Q: What does r2SCAN+rVV10 give for rutile-type TiO2 with 2 substitutional La on the Ti sublattice and 1 vacancy on the O sublattice per 16-formula-unit cell (space group P1, lowest-energy configuration sampled, fully relaxed at zero pressure, a ≤ b in the parent rutile frame) (remark: not checked against measurements; the rutile cell is partly reconstructed; the rutile cell can't hold a distortion that may lower it)?
A: The unit-cell edge length a is 4.652 Å, the b is 4.721 Å, the cell length c is 3.111 Å, the formula-unit volume is 34.01 Å3 and the maximum deviation of the cell angles from 90° is 4.9 °.

Q: What does DFT (LDA) give for tetragonal (P42/nmc) ZrO2 with Sr on 3.12% of the cation sites and compensating vacancies on 1.56% of the O sites (clamped to the polar phase's (001) plane at +1% biaxial strain, in its own lowest orientation, one quasi-random Zr31SrO63 cell) (remark: the same calculation in r2SCAN+rVV10 missed its lab check; the tetragonal cell is distorted, and is tetragonal only on average; linear only in small fields; functionals disagree widely)?
A: The orientationally averaged static dielectric constant, clamped cell is 38.4, the zero-frequency out-of-plane permittivity, strain-clamped, with in-plane fourfold axis is 42.6, the minimum principal static dielectric constant (clamped, constant strain) is 21.9, the middle principal static relative permittivity at fixed strain is 36.4 and the largest principal static dielectric constant at fixed strain is 56.9.